First-principles data

r²SCAN+rVV10 predicts that an antiparallel bilayer of CdI2-type ZnCl2 on GaS midway between AbbA BaC and AbbA CbA stacking (anion positions in capital letters, lowest plane first, strained to remove the lattice mismatch) (remark: not checked against measurements) has a sliding energy relative to the AbbA BaC registry of 11.92 meV per unit cell, a vdW gap d_vdW (atomic plane to atomic plane) of 3.259 Å and an electrostatic potential jump from the vacuum below to the vacuum above of 66.8 mV.